First-principles data

Task: estimate the r2SCAN+rVV10 result for a free-standing (100) film of 8 cation layers cut from anatase (I41/amd) TiO2 (2×1 cell, with 4 NH3 taken up on each face per 72 Å² cell) (remark: not checked against measurements).
Answer: spacing between cation layers 1 and 2 (counted from the surface, mean of both faces) 1.766 Å, spacing between cation layers 2 and 3 (counted from the surface, mean of both faces) 1.991 Å, spacing between cation layers 3 and 4 (counted from the surface, mean of both faces) 1.817 Å and spacing between cation layers 4 and 5 (counted from the surface, mean of both faces) 1.953 Å

Q: What does r2SCAN+rVV10 give for the 4-cation-layer free-standing (001) slab of C2/m θ-Al$_2$O$_3$ (pristine surface, indexed using lattice parameters 11.8, 2.9 and 5.6 Å) (remark: not checked against measurements; it may have no barrier to the lower form; only metastable)?
A: The spacing between cation layers 1 and 2 (counted from the face with the higher vacuum level) is 2.640 Å, the spacing between cation layers 2 and 3 (counted from the face with the higher vacuum level) is 2.890 Å and the spacing between cation layers 3 and 4 (counted from the face with the higher vacuum level) is 2.712 Å.